Within r²SCAN, LuRb$_{3}$Ge$_{3}$O$_{9}$ (space group C222$_{1}$, orthorhombic) (remark: without LO-TO splitting) is found to have a highest optical phonon frequency at Γ of 919 cm⁻¹.